Simulation summary

When FeSO4 (phase not stated) is measured, the density is 3.7 g/cm³. With r²SCAN+U, we obtain for β-ferrous sulfate a shear modulus G of 40.0 GPa, an elastic modulus of 102 GPa, a Poisson's ratio (μ) of 0.28, a crystal density of 3.53 g/cm^3, a bulk modulus −V(∂P/∂V) of 73.1 GPa and an elastic anisotropy (universal index) of 0.28. With r²SCAN+rVV10, we obtain for Y3Se (space group R-3m, no. 166) a zz component of the Se electric-field-gradient tensor in its principal axis system of 3.33 ×10²¹ V/m² and an EFG asymmetry parameter η at the Se site of 0.00. Calculations on Li3PmTb2S6 (space group C2/m, no. 12) with DFT (r2SCAN) yield a mean atomic volume of 21.0 Å³ per atom. Calculations on Ra3In2O5F2 (space group I4/mmm, no. 139) with DFT (r2SCAN) yield an In–O nearest-neighbor distance of 2.10 Å, an In–F nearest-neighbor distance of 2.60 Å and a Ra–O nearest-neighbor distance of 2.74 Å. With hybrid DFT (HSE06), we obtain for Li3ZrCl7 (space group Cm, no. 8) a calculated band gap of 4.61 eV. Calculations on K2UCl6 (space group P-1, no. 2) with r²SCAN+U yield a net spin moment of 0.22 μ_B/atom. With DFT (r2SCAN), we obtain for Sr2Au4GaSi3 (space group P-4m2, no. 115) a shear modulus G of 39.0 GPa, an elastic modulus of 102 GPa, a Poisson's ratio (μ) of 0.31, a crystal density of 9.18 g/cm^3, a bulk modulus −V(∂P/∂V) of 90.7 GPa and an elastic anisotropy (universal index) of 0.30. With r²SCAN+U, we obtain for Ni2CoTeO6 (space group R3, no. 146) an elastic tensor component C11 of 299 GPa, an elastic tensor component C12 of 140 GPa, an elastic tensor component C13 of 114 GPa, an elastic tensor component C33 of 262 GPa, an elastic tensor component C44 of 71.1 GPa and an elastic tensor component C14 of 7.8 GPa. With r²SCAN+U, we obtain for RbCr(CO3)2 (space group R-3) a mean net atomic charge of Rb from Bader analysis of 0.90 e, a mean net atomic charge of Cr from Bader analysis of 1.98 e, a mean net atomic charge of C from Bader analysis of 2.38 e and a mean net atomic charge of O from Bader analysis of -1.27 e. With DFT (r2SCAN), we obtain for AcRhSbO (space group P4/nmm) a m(Rh) of 0.27 Bohr magnetons. With DFT (r2SCAN), we obtain for Ca3GeO (space group Pnma, no. 62) an electron DOS effective mass of 0.35 m_e, a Nc at 300 K of 5.2e+18 cm⁻³, an energy separation between the two lowest conduction bands of 0.01 eV, a hole effective mass mp* of 0.17 m_e, a valence-band density-of-states effective mass of 0.34 m_e and a NV (300 K) of 5e+18 cm⁻³. Calculations on UBrF2 (space group Cmcm) with r²SCAN+U yield a mean atomic volume of 19.9 Å³ per atom. Calculations on CaCu3Si2 (space group C2/m, no. 12) with DFT (r2SCAN) yield a calcium 3d density of states at the Fermi energy per eV per calcium atom of 0.40, a copper 3d density of states at the Fermi energy per eV per copper atom of 0.16 and a silicon 3p density of states at the Fermi energy per eV per silicon atom of 0.61. Calculations on RbTbGeBr6 (space group P312) with r²SCAN+rVV10 shifted to the HSE06 gap (remark: 4f levels left out) yield a direct absorption onset at α = 1 μm⁻¹ of 4.34 eV, a calculated optical absorption onset relative to Eg of 0.00 eV, a direct absorption onset at α = 10 μm⁻¹ of 4.42 eV, an optical absorption coefficient for vertical transitions at a wavelength of 589 nm of 0.00 per μm and a theoretical maximum power conversion efficiency of a 0.5 μm thick solar cell from direct absorption of 0.0 %. With DFT (r2SCAN), we obtain for Y2GeP (space group Cmcm, no. 63) an occupied P 3p band center relative to the Fermi level of -2.72 eV. With r²SCAN+rVV10, we obtain for Y6IrSb2 (space group P-62m, no. 189) a formation energy from the elements of -0.92 eV atom⁻¹. With r²SCAN shifted to the HSE06 gap, we obtain for LiSr2C3H (space group P4/mbm, no. 127) a long-wavelength limit of the optical refractive index n∞ of 2.46, an electronic contribution to the dielectric constant of 6.07, a n(589 nm) of 2.80, a long-wavelength birefringence of 0.304, a birefringence value (Δn) at λ = 589 nm of 0.414 and a direct absorption onset at α = 1 μm⁻¹ of 2.37 eV. With hybrid DFT (HSE06), we obtain for La3AsO7 (space group Cmcm, no. 63) a calculated band gap of 4.09 eV. With r²SCAN+rVV10, we obtain for Sb2TeS2 (space group R3m, no. 160) a mean net atomic charge of Sb from Bader analysis of 1.01 e, a mean net atomic charge of Te from Bader analysis of -0.28 e and a mean net atomic charge of S from Bader analysis of -0.87 e. Calculations on Ba6Y2Al4O15 (space group P2/c, no. 13) with DFT (r2SCAN) yield an electron DOS effective mass of 0.68 m_e, a Nc at 300 K of 1.4e+19 cm⁻³, an energy separation between the two lowest conduction bands of 0.01 eV, a hole effective mass mp* of 4.7 m_e, a valence-band density-of-states effective mass of 5.4 m_e and a NV (300 K) of 3.2e+20 cm⁻³. With r²SCAN+rVV10, we obtain for La5Si5I3 (space group C2/m) a DOS at EF of 0.34 per eV per atom. Calculations on KLiTeI6 (space group P312, no. 149) with r²SCAN+rVV10 yield an electron DOS effective mass of 3.4 m_e, a Nc at 300 K of 1.6e+20 cm⁻³, an energy separation between the two lowest conduction bands of 0.09 eV, a hole effective mass mp* of 5.3 m_e, a valence-band density-of-states effective mass of 12 m_e and a NV (300 K) of 1e+21 cm⁻³. Calculations on Ra2CrTaO6 (space group Fm-3m) with r²SCAN+U yield an E(VB) − E(VB−1) in the spin channel of the valence-band maximum of 0.21 eV. Calculations on La2RhGe2 (space group C2/m, no. 12) with DFT (r2SCAN) yield a R at λ = 450 nm of 43 %, a R at λ = 550 nm of 44 %, a R at λ = 633 nm of 47 % and a R at λ = 650 nm of 47 %.